formula & space group & system & theory & remark & result & measured \\
\hline
TiRuPtAl & I-4m2 & - & TM & - & density of electronic states g(E) within roughly 0.4 eV on either side of the Fermi level 0.333 states/eV per atom & - \\
FeSi2 & Fm-3m & +0.5% biaxial strain parallel to (111) & HSEsol & - & theoretical bandgap energy 0.0 eV & unstrained FeSi2 (β, Cmce): band gap = 0.85 eV (direct) \\
Sn9Si & I-4 & - & GGA-PBEsol & - & compression modulus 45 GPa & - \\
SrBiF5 & C2/c & - & GGA-PBEsol & - & directional harmonic mean hole mass ⟨1/mh*⟩⁻¹ 2.187 m₀ & - \\
EuCuGe3 & I4mm & - & r²SCAN & - & density of electronic states g(E) within roughly 0.2 eV on either side of the Fermi level 0.331 states/eV per atom; spin polarisation near the Fermi level 41.90 %; largest atomic spin magnetic moment 6.887 μ_B & - \\
Hf2Se3Te & Cm & under 4 GPa pressure & r²SCAN & - & density of electronic states g(E) within roughly 0.2 eV on either side of the Fermi level 0.070 states/eV per atom & - \\
Na2HgSiSSe3 & Cm & - & HSE & - & volume 25 Å³ per atom & - \\
Mg2Zn3HgO6 & C2 & - & HSE & - & enthalpy of formation -1.6 eV/atom & - \\
NbCrN & P4/nmm & +1% [001] uniaxial strain & GGA-PBEsol & - & theoretical bandgap energy 0.0 eV & - \\
Ag2PbSnCl6 & R3 & - & PET-OMat-S (machine-learned potential) & - & VRH shear modulus G 3.39 GPa; Hill-averaged Young's modulus 9.55 GPa; C11 24.96 GPa; C12 19.58 GPa; C13 12.81 GPa; C33 19.24 GPa & - \\
layered perovskite Rb2MgF4 & - & +1% [100] uniaxial strain & MACE-MPA-0 (machine-learned potential) & without LO-TO splitting & ω_max(Γ) 406 cm-1 & - \\
ScAlRh2 & Immm & - & PBEsol+DMFT & - & largest lasting magnetic moment of any d shell in the paramagnetic regime 0.021 μ_B; largest instantaneous d-shell moment m_inst 1.165 μ_B; quasiparticle mass enhancement 1.030 & - \\
ScHf3C2S2 & P3m1 & - & HSE12s & - & density of electronic states g(E) within roughly 0.2 eV on either side of the Fermi level 0.272 states/eV per atom & - \\
InGa2BAsP3 & Cm & - & DFT-LDA & - & theoretical bandgap energy 0.2 eV & - \\
GaAl2As2Sb & I-4m2 & - & GGA-PBEsol & - & theoretical bandgap energy 0.9 eV & - \\
Na2InScSeS3 & Pm & - & AM05 & - & theoretical bandgap energy 1.0 eV & - \\